First-principles data

formula  symmetry  functional  density of states within about 0.2 eV of the Fermi level [states/eV per atom]  Drude plasma energy (mean over directions) [eV]  Drude plasma energy (in the basal plane) [eV]  Drude plasma energy (along c) [eV]  resistivity times mean free path, ρλ (mean over directions) [10⁻¹⁶ Ω m²]  resistivity times mean free path, ρλ (in the basal plane) [10⁻¹⁶ Ω m²]
tetragonal RhTa4Zr  P4/mmm  DFT (r2SCAN)  0.928  5.239  5.806  3.864  8.488  7.179